First-principles data

- amorphous mixed oxide of indium, gallium and zinc in the atomic proportions 1:2:1, O atom (bonded to 2 Ga and 2 Zn; 3.75 Å from the defect) at interstitial H (charge +1; as a hydroxyl; nearest metals Zn at 2.4 Å, Ga at 2.5 Å, In at 2.7 Å, Zn at 2.8 Å and Zn at 2.9 Å): HSE06 on r2SCAN geometries (remark: such values missed their lab check; a learned potential made the glass) ¹⁷O QCC (C_Q) 3.51 MHz
- diamond-cubic Ge (Fd-3m), In on Ge's site next to a vacancy of Ge, at the measured lattice, charge 0, spin 1/2, about C2h symmetry, nucleus: In with 6 Ge at 2.87 to 2.90 Å, part of the defect, 2.87 Å from the atom with the most spin: PBEsol on HSE06 geometries (remark: probably depends on the cell's size; sensitive to the k-mesh; the isotropic part lacks core polarization) isotropic part of the ¹¹⁵In hyperfine interaction 87.3 MHz, ¹¹⁵In anisotropic HF coupling A$_{aniso}$ (A∥ = A$_{iso}$ + 2A_aniso) -0.92 MHz